{"formula": "BN", "sg": "F-43m", "case": "beryllium–beryllium complex (Be_B–Be_B), charge -1, spin 1/2, about C2v symmetry, nucleus: N with 2 B at 1.49 Å and 2 Be at 1.69 to 1.70 Å, with the most spin", "xc": "r²SCAN on HSE06 geometries", "CQ(¹⁴N) [MHz]": 1.58, "∫(ρ↑ − ρ↓) dV over the atom's Voronoi cell [electrons]": 0.323}
{"formula": "H-covered diamond(110)", "case": "reaction H(g) + H* → H2(g) (abstraction by a radical) at a surface C atom, 1.07 nm² cell", "xc": "transition-state theory on ωB97M-V//r²SCAN+rVV10 with a CCSD(T) cluster correction", "remark": "r2SCAN+rVV10 missed its lab check on barriers", "log10 r (r in s⁻¹ per free site), from the gas phase at 1 Torr and 700 °C": 4.3, "log10 r (r in s⁻¹ per free site), from the gas phase at 1 Torr and 900 °C": 4.5, "log10 r (r in s⁻¹ per free site), from the gas phase at 1 Torr and 1100 °C": 4.7}
{"formula": "amorphous Ga-Zn oxide (Ga:Zn = 1:2)", "case": "O atom (bonded to 1 Ga and 2 Zn; 2.88 Å from the defect) at an O vacancy with one H 2.1 Å away (charge +1; as H on metal; the missing O was bonded to 3 Ga; the metals nearest to the vacant site are Ga at 1.9 Å, Ga at 2.2 Å, Ga at 2.4 Å, Zn at 2.6 Å and Zn at 2.7 Å)", "xc": "r²SCAN", "remark": "not checked against measurements; a learned potential made the glass; without the cell's charged background, about 0.2 eV higher per unit of positive charge; with the core hole its sign may differ", "initial-state O 1s core-level binding energy shift relative to the O average in the defect-free film [eV]": -0.39, "initial-state O 1s core-level shift (CLS) from the same atom's binding energy in the pristine structure [eV]": 0.01}
{"formula": "(CH₃)₃CNH₂ adsorbed on the (111) face of iridium with an existing adlayer of 3.1 acac/nm²", "case": "1.61 nm² cell, acac: acetylacetonate", "xc": "rev-vdW-DF2", "remark": "the layer rearranges into a higher form than its reference, and a lower one may exist; the layer has a lower arrangement that the search missed; the search may have missed a lower arrangement of the layer", "shortest N-Ir distance (adsorbate N, surface Ir) [angstrom]": 2.19, "longest C–C bond in the adsorbed species [angstrom]": 1.54, "carbon–nitrogen bond length in the adsorbate [angstrom]": 1.51}
{"formula": "an O vacancy with added F near the interface of amorphous SiO2 on monolayer MoS2", "case": "1.8 Å into the amorphous SiO2 from interface 1", "xc": "r²SCAN+rVV10", "remark": "one site in one model; includes a wider rearrangement of the stack; not checked against measurements", "energy required to remove the F atom to a free neutral atom at fixed defect charge +1 [eV]": 7.00, "energy required to remove the F atom to a free neutral atom at fixed defect charge 0 [eV]": 5.11, "passivation energy relative to a free F atom (positive for binding), EF at the valence-band edge of monolayer MoS₂ [eV]": 6.01, "energy released on binding a free F atom, Fermi level at the middle of the monolayer MoS₂ band gap [eV]": 5.62, "binding energy (positive if bound) relative to a free F atom, Fermi level at the CBM of monolayer MoS₂ [eV]": 5.11}
{"formula": "amorphous In-Ga-Zn oxide (In:Ga:Zn = 1:3:2)", "case": "O atom (bonded to 1 In, 2 Ga and 1 Zn; 2.69 Å from the defect) at an O vacancy holding two H (charge +2; as one H on metal and a hydroxyl; the missing O was bonded to 1 Ga and 3 Zn; nearest metals Zn at 1.8 Å, Zn at 1.9 Å, Ga at 2.2 Å, Zn at 2.9 Å and Ga at 3.3 Å)", "xc": "LAK on r²SCAN geometries", "remark": "such values missed their lab check; a learned potential made the glass; the sign means little, as η is near 1", "NQCC C_Q for ¹⁷O [MHz]": -2.40}
{"formula": "orthorhombic (Pca2_1) HfO₂(001) ferroelectric capacitor with W(110) electrodes at zero bias", "case": "8 cation planes thick, bcc W strained to fit the film, abrupt single-domain model, polarization counted from cubic fluorite, with 1/2 O removed for each outermost cation at its top interface, polarized away from the top interface", "xc": "LDA on r²SCAN+rVV10 geometries", "remark": "not checked against measurements", "out-of-plane internal field E_int in the film (positive if parallel to the polarization) [MV/cm]": 2.9}
{"formula": "substitutional N on the O site near the interface of SiO₂ on the polar faces of GaN", "case": "a-SiO₂/GaN(000-1) N-face, interface 2, 1.2 Å into the a-SiO₂, site bonded to 2 Si", "xc": "HISS", "remark": "one site in one model; includes a wider rearrangement of the stack; not converged with the cell's size; the same calculation in HSE06 missed its lab check", "effective correlation energy U for defect charge q = +2 [eV]": 1.27, "effective correlation energy U for defect charge q = +1 [eV]": 2.16, "effective correlation energy U for defect charge q = 0 [eV]": -0.77}